TPSS predicts that K2SnBr4 [C2/m, No. 12] has an electron effective mass of 0.67 m0.
r2SCAN+rVV10 predicts that ordered Mg0.8Zn0.2S0.8Se0.2 [R3m, No. 160] has an electron effective mass of 0.22 m0.